Computed values

Compound	Symmetry	Method	Remark	Result	experiment
InGa3Te4	P3m1, No. 156	PBEsol	doubtful: it includes the strain energy of another functional's geometry	energy of formation -0.29 eV per atom	-
cubic GeTe	Fm-3m	r2SCAN+rVV10	-	calculated band gap 0.20 eV	GeTe (amorphous): optical gap 0.7 eV (amorphous)